First-principles data

| crystal | space group | method | remark | total magnetic moment per atom [μ_B/atom] |
|---|---|---|---|---|
| cubic Zr$_{2}$NdNaO$_{6}$ | Fm$\bar{3}$m, #225 | WC | - | 0.30 |
| tetragonal NbFeBa$_{2}$O$_{6}$ | P4/mmm, #123 | r2SCAN | not the ground state | 0.47 |